Simulation summary

When Dy1 O1 P1 Zn1 [R3̄m] is calculated with r2SCAN meta-GGA, the strongest IR peak position is 295 cm-1, the IR intensity of the most intense mode is 1039 km/mol, the summed IR intensity ΣI_IR is 3047 km/mol and the highest longitudinal-optic (LO) polar mode frequency is 568 cm-1.
When alpha-PrB₃O₆ is calculated with r2SCAN meta-GGA, the strongest IR peak position is 1415 cm-1, the IR intensity of the most intense mode is 2474 km/mol, the summed IR intensity ΣI_IR is 10104 km/mol and the highest longitudinal-optic (LO) polar mode frequency is 1566 cm-1.